Calculations on GeSi2C2Sn (space group P3m1, no. 156) (biaxially strained by +1.2% in the (0001) plane) with PET-MAD-S 1.6 (machine-learned potential) yield a volume per atom of 15.7 A^3/atom.
Calculations on ordered In0.5Ga0.5Se (space group R3m, no. 160) with PBE+D3(BJ) yield an E_f of -0.49 eV atom⁻¹.
With PBEsol, we obtain for Sc4Al3N7 (space group R-3m) (-1% biaxial strain in the (0001) plane) a hole conductivity effective mass (directional harmonic mean) of 0.439 m₀, an elastic strain energy of 3.648 meV per atom and a mean biaxial stress (tension positive) of -5.736 GPa.
Calculations on Fe2NiPtB4 (space group Pm, no. 6) (biaxially strained by -3% in the (001) plane) with PBEsol yield a maximum distance from B to its first-shell neighbors of 2.442 Å and an ε⊥ (normal to the (001) plane) of 5.004 %.